Simulation summary

MACE-MPA-0+D3(BJ) (machine-learned potential) gives GaAlN2 (space group Pm, No. 6) a ΔE (vs. Pmn21 phase) of 1.28 meV per atom.